{"compound": "calcium tin oxide", "space_group": "R-3, no. 148", "system": "Ir_Ca defect, 1 out of 8", "method": "r2SCAN", "lattice constant a [Å]": 5.495, "lattice constant c [Å]": 15.16, "mean distance from the doped site to its 6 nearest neighbours [Å]": 2.197, "change in volume per atom [%]": -1.214}
{"compound": "In7GaP6As2", "space_group": "Pm", "system": "neutral In-on-As antisite (next to 4 In), 32-atom cell", "method": "HSE06", "theoretical gap between filled and empty levels [eV]": 0.000}
{"compound": "MgCo", "space_group": "Fd-3m, no. 227", "system": "Va_Co^{0} defect (site 2 of 2), 24-atom supercell, Mg-rich conditions", "method": "SevenNet-0 (machine-learned potential)", "formation energy [eV]": 1.23}
{"compound": "ScPt2In", "space_group": "Fm-3m", "system": "(110) surface, 4.6 Å film", "method": "r2SCAN", "remark": "doubtful", "work function [eV]": 3.96}
{"compound": "Y4PtGa3", "space_group": "P1, no. 1", "system": "Ga_Y^{0} defect (next to 3 Ga and 4 Pt), supercell of 32 atoms", "method": "r2SCAN", "density of states within about 0.4 eV of the Fermi level [states/eV per atom]": 0.659}
{"compound": "BeZn3S4", "space_group": "P-43m, no. 215", "method": "PET-MAD-S 1.6 (machine-learned potential)", "shear modulus (Hill average) [GPa]": 42.43, "Young's modulus (Hill average) [GPa]": 108.0, "elastic constant C11 [GPa]": 115.4, "elastic constant C12 [GPa]": 61.07, "elastic constant C44 [GPa]": 57.24, "highest zone-centre vibration of the computed cell [cm⁻¹]": 509.9}
{"compound": "Hf2Ta2CN3", "space_group": "P-3m1", "system": "Mo substituting for Ta, 1 in 8", "method": "HSE06", "substitution energy [eV]": 1.53}
{"compound": "Mg3ZrIr4", "space_group": "P4/mmm, no. 123", "method": "r2SCAN", "lattice constant a [Å]": 4.436, "lattice constant c [Å]": 6.291}
{"compound": "CoAuIn3", "space_group": "P3m1, no. 156", "system": "(11-20) surface, 6.7 Å thin film", "method": "r2SCAN+rVV10", "density of states within about 0.2 eV of the Fermi level [states/eV per atom]": 0.596}
{"compound": "Zr2TiSn2Se10", "space_group": "C2/m, no. 12", "system": "sheet, 2-layer stack", "method": "rVV10", "cleavage energy [J/m²]": 0.40}
{"compound": "SrPd4Ag", "space_group": "F-43m", "method": "PBEsol", "density of states within about 0.4 eV of the Fermi level [states/eV per atom]": 0.621, "shear modulus (Hill average) [GPa]": 40.86, "Young's modulus (Hill average) [GPa]": 110.1, "elastic constant C11 [GPa]": 165.8, "elastic constant C12 [GPa]": 96.99, "elastic constant C44 [GPa]": 45.81}
{"compound": "D03 Mg3Y", "space_group": "Fm-3m", "system": "neutral Y vacancy, 32-atom cell", "method": "r2SCAN", "density of states within about 0.4 eV of the Fermi level [states/eV per atom]": 0.449}